{"compound": "Ba2PBr", "space_group": "R-3m", "method": "evGW0", "calculated band gap [eV]": 2.46}
{"compound": "TiAg2Cs2Te4", "space_group": "C222", "method": "r2SCAN+rVV10", "magnetic moment [μB per atom]": 0.00}
{"compound": "AgFeO2", "space_group": "Pna21", "method": "PBE", "largest site-resolved magnetic moment [Bohr magnetons]": 3.25, "saturation magnetization [T]": 0.00, "energy of the lowest non-ferromagnetic order relative to the ferromagnetic state [meV per magnetic atom]": -548.5}
{"compound": "Si", "space_group": "Im-3m", "method": "r²SCAN", "magnetic moment [μB per atom]": 0.00}
{"compound": "Ir5Sc2SiB2", "space_group": "P4/mbm", "method": "r²SCAN", "magnetic moment [μB per atom]": 0.00}
{"compound": "CoTiAs2", "space_group": "P-3m1", "method": "r²SCAN", "formation energy [eV per atom]": -0.62}
{"compound": "Be2Co5B", "space_group": "I4/mmm", "method": "r²SCAN", "remark": "the magnetic order is undecided", "magnetic moment [μB per atom]": 0.60}
{"compound": "Ca2CdPb", "space_group": "Fm-3m", "method": "PBE", "theoretical density [g/cm³]": 5.62, "energy relative to the most stable decomposition products [meV atom⁻¹]": -40, "cohesive energy per atom [eV per atom]": 2.39, "density of states at the Fermi level [per eV per atom]": 0.20}
{"compound": "monoclinic beta-MoO3", "method": "r²SCAN", "magnetic moment [μB per atom]": 0.00}
{"compound": "InScCs2F6", "space_group": "Fm-3m", "method": "DD-r2SCANH with spin-orbit coupling", "calculated band gap [eV]": 6.71}
{"compound": "TiW2Re2C4", "space_group": "R-3m", "system": "no spin", "method": "r²SCAN", "formation energy [eV per atom]": -0.20}
{"compound": "Be2Li10O7", "space_group": "C2", "method": "PBE", "calculated min. direct gap [eV]": 5.14}
{"compound": "GaNaH3", "space_group": "P2_1/c", "method": "r²SCAN", "theoretical density [g/cm³]": 2.39, "cohesive energy per atom [eV per atom]": 2.37}
{"compound": "Os3HgO9", "space_group": "P6/mmm", "method": "r²SCAN", "V/N [Å³/atom]": 13.1}
{"compound": "ReRbO4", "space_group": "I-42m", "method": "r²SCAN", "V/N [Å³/atom]": 21.4}
{"compound": "Ta2CS2", "space_group": "R-3m", "method": "HSE06+D3", "theoretical density [g/cm³]": 9.83}